Calculated properties

Calculations on Rh(acac) + O → Rh(CH<sub>3</sub>C(O)CHC(CH<sub>2</sub>)O) + OH, all species adsorbed, on Rh(100) (acac: acetylacetonate) with optB88-vdW//rev-vdW-DF2 (remark: this method puts whole depositions too far uphill) yield a reaction energy (each species adsorbed separately) of -0.40 eV.
With optB88-vdW//rev-vdW-DF2, we obtain for the elementary step CH<sub>3</sub>CH<sub>2</sub>I* → C<sub>2</sub>H<sub>5</sub>* + I* on CH<sub>2</sub>CHCHCH<sub>2</sub>-covered Ru(0001) with 2.0 preadsorbed CH<sub>2</sub>CHCHCH<sub>2</sub> per nm² (A = 1.02 nm²) (remark: not checked against measurements) a reaction energy (each species adsorbed separately) of -1.59 eV.
Calculations on the reaction SiF3N(CH3)2* → N(CH3)2* + SiF3* on Si/Ti-terminated C54-TiSi2(131) (axes a < b < c) with optB88-vdW//rev-vdW-DF2 (remark: not checked against measurements) yield a reaction energy (each species adsorbed separately) of -0.72 eV.
Calculations on the fragmentation SiCl<sub>2</sub>SiCl<sub>3</sub>(a) → SiCl<sub>3</sub>(a) + SiCl<sub>2</sub>(a) on (210)-oriented HfSi with silicon termination (axis convention b < c < a) with optB88-vdW//rev-vdW-DF2 (remark: not checked against measurements) yield a reaction energy (each species adsorbed separately) of -0.73 eV.
With optB88-vdW//rev-vdW-DF2, we obtain for the dissociation of adsorbed SiH<sub>3</sub>CH<sub>3</sub> into adsorbed SiH<sub>2</sub>CH<sub>3</sub> and H on PF<sub>3</sub>-precovered Ni/Si-terminated NiSi(111) (2.6 PF<sub>3</sub>/nm²) (A = 1.16 nm²) (remark: not checked against measurements; the layer rearranges into a higher form than its reference, and a lower one may exist) a reaction energy (each species adsorbed separately) of -1.05 eV.
With r2SCAN+rVV10, we obtain for the reaction Ca-O + H2 → Ca-H + H-O of one molecule with one Ca-O bond in amorphous CaMgSi<sub>2</sub>O<sub>6</sub> network (minimum over the sampled bonds of this type) (remark: this method missed its lab check on reaction energies; a learned potential made the glass; the search is unsure in glasses with a metal) a reaction energy (from the free gas and the empty glass, negative if favourable) of 0.69 eV.
With optB88-vdW//rev-vdW-DF2, we obtain for CHNC(CH<sub>3</sub>)NCH(a) → CHNC(CH<sub>3</sub>)NC(a) + H(a) on RuAl(110)-Al/Ru (remark: not checked against measurements) a reaction energy (each species adsorbed separately) of -0.58 eV.
Calculations on splitting of SiI<sub>2</sub>OCH(CH<sub>3</sub>)<sub>2</sub>* into CH<sub>3</sub>CH(CH<sub>3</sub>)O* + SiI<sub>2</sub>* on the mixed silicon/titanium-terminated Ti<sub>5</sub>Si<sub>3</sub>(0001) surface with rev-vdW-DF2 (remark: not checked against measurements; the program warned about an electronic state) yield a reaction energy (each species adsorbed separately) of -1.18 eV.
With rev-vdW-DF2, we obtain for splitting of chemisorbed Al(CH<sub>3</sub>)F<sub>2</sub> into adsorbed Al(CH<sub>3</sub>)F and a fluorine adatom on Al-terminated NiAl(100) (remark: this method puts whole depositions too far uphill) a reaction energy (each species adsorbed separately) of 0.12 eV.
With r2SCAN+rVV10, we obtain for the etch step (*Ge)2GeBr2 + Cl(g) → (*Ge)GeBr2Cl + *Ge• (Cl• breaking the Ge-Ge back bond; once the site has reacted with 1 Br2) on Ge(111) terminated with one Br per outermost Ge atom (cell area 1.25 nm²) (remark: not checked against measurements; an adsorbed atom starts beneath the surface; includes the strain of a crowded layer; its electronic state is in doubt; other bonds change too; without the halogen atom's spin-orbit coupling) a reaction energy (from the separated reactants to the product) of -4.76 eV.
Calculations on the reaction NiCl2* → NiCl* + Cl* on Si-terminated NiSi2(111) precovered with 7.8 H per nm² (1.15 nm² cell) with optB88-vdW//rev-vdW-DF2 (remark: this method puts whole depositions too far uphill; the layer rearranges into a higher form than its reference, and a lower one may exist; it may split as it lands; an adsorbed state may be short-lived) yield a reaction energy (each species adsorbed separately) of -0.34 eV.
With rev-vdW-DF2, we obtain for the reaction Ir(MeCp)(cod)* → Ir(cyclo[CCH2CH2CHCHCH2CH2CH])(MeCp)* + H* on Ir(100) (cod: 1,5-cyclooctadiene) (remark: this method puts whole depositions too far uphill; an adsorbate's ring lies on the surface, and has nearly left its metal) a reaction energy (each species adsorbed separately) of -3.46 eV.
Calculations on the ligand transfer F* + SiCl(CH3)3 → Cl* + SiF(CH3)3, which hands Cl to a top Al atom (originally bonded to 5 F) on α-AlF<sub>3</sub>(01-12), five-coordinated site (cell area 1.92 nm²) with HSE06-D3(BJ)//r2SCAN+rVV10 (remark: not checked against measurements; the ligand ends on another atom) yield a reaction energy (from the separated reactants to the separated products) of -0.05 eV and a desorption energy of the gaseous product of 1.04 eV.
With rev-vdW-DF2, we obtain for the reaction Al(CH3CH(CH2)CH3)(dmap)* → Al(dmap)* + CH3CH(CH2)CH3* on Al-terminated Ni2Al3(10-11) (dmap: 1-dimethylamino-2-propoxide) (remark: this method puts whole depositions too far uphill) a reaction energy (each species adsorbed separately) of -0.03 eV.
Calculations on the reaction CH3* + H* → CH4(g) (recombinative desorption) at two bonded surface atoms (In-CH3 and N-H) on otherwise clean InN(10-10) (1.61 nm² cell) with rev-vdW-DF2//r2SCAN+rVV10 (remark: not checked against measurements) yield a reaction energy (to the separated products) of 1.42 eV, a reaction energy (to the adsorbed products, before desorption) of 1.24 eV and a desorption energy of the gaseous product of 0.18 eV.
Calculations on the reaction S-S + HBr → S-Br + H-S of one molecule with one S-S bond in amorphous GeS<sub>2</sub> network (chosen typical bond 2.06 Å, attacked S 1×S + 1×Ge, leaving S 1×S + 1×Ge at 94° to the bond) with rev-vdW-DF2 on r2SCAN+rVV10 geometries (remark: the same calculation in r2SCAN+rVV10 missed its lab check on reaction energies; a learned potential made the glass) yield a reaction energy (from the free gas and the empty glass, negative if favourable) of 0.00 eV.